Simulation summary

clean Ru(0001), surface Ru atom (bonded to H and 9 Ru; level with the adsorbate-free surface's top heavy atom; one of 2 alike) beside reacted HexSH (split into C6H13S (on Ru) and H (on Ru)), coverage 0.99 × 10¹⁴ cm⁻²; r²SCAN+rVV10 (remark: other products may be lower); bond length Ru-H 1.91 Å; shortest bond length Ru-Ru 2.57 Å; longest bond length Ru-Ru 2.74 Å
pristine RuAl(110), surface Ru atom (bonded to H, 6 Al and 4 Ru; level with the adsorbate-free surface's top heavy atom; one of 2 alike) beside intact adsorbed HNEt2, coverage 1.00 × 10¹⁴ cm⁻²; r²SCAN+rVV10; bond length Ru-H 2.01 Å; shortest bond length Ru-Al 2.56 Å; longest bond length Ru-Al 2.59 Å; shortest bond length Ru-Ru 2.97 Å; longest bond length Ru-Ru 2.98 Å
bare Pnma-NiSi(010) (shortest cell edge along b), Ru atom (in C10H10Ru; bonded to H and 9 C, and to Si of the surface) of reacted RuCp2 (rearranged), coverage 0.89 × 10¹⁴ cm⁻²; r²SCAN+rVV10 (remark: the thin slab distorts; the surface is metastable, as it has a lower form; other products may be lower); bond length Ru-H 1.68 Å; shortest bond length Ru-C 2.16 Å; longest bond length Ru-C 2.31 Å; bond length Ru-Si (to the surface) 2.79 Å; height above the adsorbate-free surface's top heavy atom 2.5 Å
clean Ir(111), Ru atom (bonded to H and 10 C) of intact adsorbed Ru(EtCp)2, coverage 0.98 × 10¹⁴ cm⁻²; r²SCAN+rVV10 (remark: partly dissociated, with a bond stretched by over 18%; at best metastable, as a reacted form is lower); bond length Ru-H 1.77 Å; shortest bond length Ru-C 2.17 Å; longest bond length Ru-C 2.23 Å; height above the adsorbate-free surface's top heavy atom 3.9 Å